an isolated pair of neutral Zr and Ba atoms, lowest electronic state found, head-on collision, by centre-of-mass energy
functional: scalar-relativistic LDA
remark: not checked against measurements
turning-point distance for a collision energy of 1000 eV: 0.707 Å
turning-point distance for a collision energy of 3000 eV: 0.506 Å

isolated neutral Ca–Y atom pair, lowest electronic state found, head-on collision, vs. center-of-mass energy
functional: scalar-relativistic Hartree-Fock
remark: not checked against measurements
turning-point distance for a collision energy of 1000 eV: 0.561 Å
turning-point distance for a collision energy of 3000 eV: 0.3845 Å